Computed values

Calculations on AlAuNb (I4mm, no. 107) with PET-OMAD-S (machine-learned potential) yield an enthalpy of formation of -0.31 eV atom⁻¹. With r²SCAN, we obtain for wurtzite-derived magnesium germanium nitride an enthalpy of formation of -0.73 eV atom⁻¹. Calculations on HfZr2S4Se2 (Cm) with MACE-MPA-0+D3(BJ) (machine-learned potential) yield an enthalpy of formation of -1.56 eV atom⁻¹. Calculations on CoTi2S3 (P6_322, no. 182) with WC (remark: not the ground state; doubtful: it includes the strain energy of another functional's geometry) yield an enthalpy of formation of -1.07 eV atom⁻¹.